DFT results

compound & space group & system & theory & CBM depth below vacuum [eV] \\
\hline
ZnGeAs$_2$ & - & (110) thin film, ca. 8 Å thick, outermost arsenic exchanged for bismuth & DFT (PBEsol) & 4.26 \\
SnGeS2 & Cm & (010) surface, 5.8 Å film & DFT-LDA & 4.24 \\
rhombohedral Ga$_2$In$_3$PAs$_4$ & R3m & (11-20)-oriented surface, slab thickness = 6.3 Å & vdW-DF & 4.41 \\
monoclinic ordered Ge$_{0.5}$Si$_{0.5}$O$_2$ & P2$_1$ & (001)-oriented surface, slab thickness = 21.4 Å & r2SCAN meta-GGA & 4.77 \\